formula & space group & system & functional & result \\
\hline
Sr2Au3AlGe4 & P-4m2 & -0.8% uniaxial strain along [001] & LAK & DOS near E_F (about ±0.2 eV) 0.278 states/eV per atom \\
B2CaS6Y & R-3 & - & OFR2 & atomic volume 22 Å³/atom \\